Simulation summary

With r2SCAN+rVV10, we obtain for Tl3Na2Br5 [#12] an energy separation between the two highest valence bands of 0.22 eV.
With r2SCAN shifted to the HSE06 gap, we obtain for Sc2Se3O12 [#14] a photon energy hν at the 1 per micron onset of direct absorption of 6.33 eV, a theoretical onset–gap separation (E_onset − E_gap) of 0.21 eV, a photon energy hν at the 10 per micron onset of direct absorption of 6.72 eV, a direct optical absorption coefficient α at λ = 589 nm of 0.00 per μm and a photovoltaic efficiency limit of a 0.5 μm film from direct optical transitions of 0.0 %.
With DFT (r2SCAN), we obtain for GaCuYLa [#216] a Cu 3d electron count per atom (filled states) of 9.7, a DOS-weighted average of E − E_F over occupied Cu 3d states of -2.94 eV, a Ga 4s electron count per atom (filled states) of 1.2, a DOS-weighted average of E − E_F over occupied Ga 4s states of -6.10 eV, a Ga 4p electron count per atom (filled states) of 2.4 and a DOS-weighted average of E − E_F over occupied Ga 4p states of -1.54 eV.
With DFT (r2SCAN), we obtain for Ga3RuMg2 [#194] an ε_2 at 0.5 eV excluding the intraband (Drude) term of 41, an ε_2 at 0.75 eV excluding the intraband (Drude) term of 22, an ε_2 at 1 eV excluding the intraband (Drude) term of 40, an ε_2 at 1.25 eV excluding the intraband (Drude) term of 26, an ε_2 at 1.5 eV excluding the intraband (Drude) term of 21 and an ε_2 at 2 eV excluding the intraband (Drude) term of 21.
With DFT (r2SCAN), we obtain for SnPd3Mg [#15] an ε_2 at 0.5 eV excluding the intraband (Drude) term of 65, an ε_2 at 0.75 eV excluding the intraband (Drude) term of 29, an ε_2 at 1 eV excluding the intraband (Drude) term of 20, an ε_2 at 1.25 eV excluding the intraband (Drude) term of 13, an ε_2 at 1.5 eV excluding the intraband (Drude) term of 11 and an ε_2 at 2 eV excluding the intraband (Drude) term of 8.2.
Calculations on In5La6Sb [#71] with DFT (r2SCAN) (remark: metallic, and in good metals electrons carry most of the heat) yield a ratio of bulk modulus to shear modulus of 2.28, a longitudinal elastic wave velocity (v_l) of 3.40 km/s, a transverse sound velocity of 1.79 km/s, an average elastic wave velocity v_m of 2.00 km/s, a Debye temperature of 190 K and a minimum lattice thermal conductivity of 0.40 W/m-K.
With hybrid DFT (HSE06), we obtain for NiTb7I12 [#148] (remark: 4f moments left out) a magnitude of the largest Tb magnetic moment within atomic spheres of 0.24 μB and a magnitude of the largest Ni magnetic moment within atomic spheres of 0.10 μB.
Calculations on PaTlLiCl6 [#163] with r2SCAN+rVV10 yield a volume of 30.0 A^3/atom.
With r2SCAN+rVV10, we obtain for C3H10Cl2N2Pd [#57] a nearest-neighbour bond length d(N–H) of 1.02 Å, a nearest-neighbour bond length d(H–C) of 1.09 Å, a nearest-neighbour bond length d(N–Pd) of 2.04 Å and a nearest-neighbour bond length d(H–Cl) of 2.28 Å.
With r2SCAN+rVV10, we obtain for Bi2AgK2Cs3 [#166] an in-plane (ab) electron effective mass of 0.20 m_0 and an electron mass parallel to the c-axis of 0.15 m_0.
With DFT (r2SCAN), we obtain for Sc4Pd2CuGa [R-3m] an elastic constant C11 of 165 GPa, an elastic constant C12 of 81.8 GPa, an elastic constant C13 of 70.3 GPa, an elastic constant C33 of 173 GPa, an elastic constant C44 of 39.6 GPa and an elastic constant C14 of -9.3 GPa.
Calculations on Na3GdC3O9 [#40] with DFT (r2SCAN) yield a J_s of 0.42 T.